DFT results

| compound | space group | functional | depth of the self-trapped hole's level [eV] | hole self-trapping energy [eV] |
|---|---|---|---|---|
| K19BaO(CN2)8F3 | Cm | r2SCAN+rVV10 | 1.60 | 0.77 |
| K3Nb3O6(BO3)2 | Pmc21 | r2SCAN meta-GGA | 1.95 | 0.80 |
| monocalcium silicate-walstromite | - | r2SCAN meta-GGA | 2.36 | 0.97 |
| Sr2BiVO6 | Cmc21 | r2SCAN meta-GGA | 1.01 | 0.44 |
| corundum-type gallia | - | r2SCAN meta-GGA | 1.80 | 0.56 |
| Zn8(NH2)3(OH)2F11 | P1 | r2SCAN meta-GGA | 2.17 | 0.97 |
| KLiCuPO4 | P1 | r2SCAN meta-GGA | 2.87 | 1.53 |
| Nb4O9(O2) | P1 | r2SCAN meta-GGA | 2.15 | 1.25 |
| Cu(N2)(AsF6) | P21/c | r2SCAN+rVV10 | 2.88 | 1.47 |
| B3ON2F | Pnma | r2SCAN+rVV10 | 0.40 | 0.01 |
| CaFe2O4-type strontium indium oxide | - | r2SCAN meta-GGA | 1.35 | 0.47 |
| K12(AsO5)(AsO4)3 | P1 | r2SCAN+rVV10 | 2.89 | 1.44 |